Formula, Space group, Method, Result
C10H13BrO4S, "P-1, triclinic", r²SCAN+rVV10, nearest neighbours (C–H) 1.08 Å; nearest neighbours (C–O) 1.20 Å; nearest neighbours (C–C) 1.34 Å; nearest neighbours (O–S) 1.45 Å; nearest neighbours (C–Br) 2.00 Å
Ni3O4, "C2/m, monoclinic", r²SCAN+U, nearest neighbours (Ni–O) 1.87 Å
AuRh5Fe4, "P4/mmm, tetragonal", r²SCAN, nearest neighbours (Fe–Rh) 2.51 Å; nearest neighbours (Rh–Au) 2.83 Å
Rb2NaLiTe2, Ibam, r²SCAN+rVV10, nearest neighbours (Li–Te) 2.92 Å; nearest neighbours (Na–Te) 3.08 Å; nearest neighbours (Rb–Te) 3.65 Å
AlZn2Y, "Cmcm, orthorhombic", r²SCAN, nearest neighbours (Zn–Zn) 2.51 Å; nearest neighbours (Zn–Al) 2.67 Å; nearest neighbours (Y–Zn) 2.98 Å
IrNiCoV, "Pmmm, orthorhombic", r²SCAN, nearest neighbours (Co–Ni) 2.56 Å; nearest neighbours (V–Ir) 2.56 Å
InAg2CaCl8, "P2/m, monoclinic", r²SCAN+rVV10, nearest neighbours (In–Cl) 2.51 Å; nearest neighbours (Ag–Cl) 2.56 Å; nearest neighbours (Ca–Cl) 2.71 Å
Fe4Nb5P4, "I4/m, tetragonal", r²SCAN, nearest neighbours (Fe–P) 2.28 Å; nearest neighbours (Nb–P) 2.56 Å
V6Mg2Cu4O21, "P1, triclinic", r²SCAN, nearest neighbours (V–O) 1.64 Å; nearest neighbours (Cu–O) 1.89 Å; nearest neighbours (Mg–O) 1.99 Å
Rh6ScSiP3, "P-6, hexagonal", r²SCAN, nearest neighbours (Rh–P) 2.25 Å; nearest neighbours (Rh–Si) 2.46 Å; nearest neighbours (Sc–P) 2.88 Å
BiTi6N, "R-3m, rhombohedral", r²SCAN, nearest neighbours (Ti–N) 2.05 Å; nearest neighbours (Ti–Bi) 2.88 Å
PdCoSb, "P4/nmm, tetragonal", r²SCAN, nearest neighbours (Co–Sb) 2.49 Å; nearest neighbours (Pd–Sb) 2.64 Å
RhCoY3, "P2_1/m, monoclinic", r²SCAN, nearest neighbours (Co–Co) 2.21 Å; nearest neighbours (Y–Rh) 2.86 Å; nearest neighbours (Y–Co) 2.91 Å
C18H12CrN3O2, "P-1, triclinic", r²SCAN+rVV10, nearest neighbours (H–C) 1.08 Å; nearest neighbours (C–O) 1.32 Å; nearest neighbours (N–C) 1.32 Å; nearest neighbours (C–C) 1.38 Å; nearest neighbours (N–Cr) 1.53 Å
Sr2CuIn7, P-4m2, r²SCAN, nearest neighbours (Cu–In) 2.81 Å; nearest neighbours (In–In) 2.81 Å; nearest neighbours (Sr–In) 3.59 Å
CoGe, "Pnma, orthorhombic", r²SCAN, nearest neighbours (Co–Ge) 2.33 Å